Simulation summary

crystal; symmetry; case; functional; result; observed
InAl₃NAs₃; Pmm2, orthorhombic; -; PBEsol; computed smallest direct gap 0.322 eV; -
C₆H₁₀Se₆; C2, monoclinic; under 6 GPa pressure; GW (G0W0@HSE06); computed smallest direct gap 2.435 eV; -
SrZnC₂O₆; R-3, rhombohedral; -; PBEsol; computed smallest direct gap 4.755 eV; -
La₂Mo₄O₁₅; P2₁/c, monoclinic; biaxially strained by -0.5% in the (001) plane; HSE06; computed smallest direct gap 4.689 eV; -
alpha-Bi₂O₃; P2₁/c, monoclinic; [100] axis strained uniaxially by +2%; evGW0@r2SCAN; computed smallest direct gap 3.466 eV; unstrained Bi2O3 (β, tetragonal, P-421c): band gap = 2.58 eV
ZrPt₂Se₆; C2/m, monoclinic; biaxially strained by +2.4% in the (001) plane; GW (G0W0@HSE06); computed smallest direct gap 1.344 eV; -
Ba₂TiSnO₆; P4/mmm, tetragonal; uniaxial [001] strain of +1.5%, laterally clamped; HSE06; computed smallest direct gap 3.455 eV; -
In3Al3Se2Te4; Cm; +1% biaxial strain in the (001) plane; rev-vdW-DF2; computed smallest direct gap 0.990 eV; -
Ba₂SnI₆; R-3m, rhombohedral; at the lattice parameters of Sr₂SnI₆; HSE06; computed smallest direct gap 2.737 eV; -
C₂₃H₁₂F₃NO₆S₄; P-1, triclinic; -; HSE06+D3(BJ); computed smallest direct gap 1.775 eV; -
Ag₂ZnSiO₄; I-4, tetragonal; -; AM05; computed smallest direct gap 0.771 eV; -
ordered CsBaAs₀.₅Sb₀.₅; P4mm, tetragonal; -; LDA; computed smallest direct gap 0.925 eV; -
NaVN2; Fd-3m; -; HSE06; "computed smallest direct gap 1.322 eV; shear modulus (Hill average) 21.92 GPa; Young's modulus (Hill average) 61.96 GPa; elastic constant C11 135.5 GPa; elastic constant C12 111.3 GPa; elastic constant C44 32.62 GPa"; -
Pb₄Sn₃Te₇; R3m, rhombohedral; -; HSE06; computed smallest direct gap 0.757 eV; -
Al₃AuO₆; P-1, triclinic; under 6 GPa pressure; HSE06; computed smallest direct gap 3.652 eV; -
scheelite-type ZrSiO₄; -; -; DD-r2SCANH; "computed smallest direct gap 6.986 eV; median energy of the optical transitions 12.29 eV"; -